DFT results

| Formula | Space group | Functional | Cell volume per atom [Å^3/atom] |
|---|---|---|---|
| NiNa4OF4 | #129 | r2SCAN+U | 11.2 |